compound & symmetry & system & theory & result \\
\hline
In2MoO6 & #150 & (10-11) slab & r²SCAN+rVV10 & surface energy per unit area 1.14 J/m^2 \\
MgB9N & #166 & V_Mg^0 defect, Mg-rich & DFT-r2SCAN & defect formation energy 2.99 eV \\